At the rev-vdW-DF2 level, Se (C2/c) shows a bulk modulus of 11 GPa. In experiments on Se (hexagonal, P3121), the bulk modulus is 9.1 GPa (298 K). According to DFT (PBEsol), Pd6Pt2Nb (#12) has a bulk modulus of 228 GPa.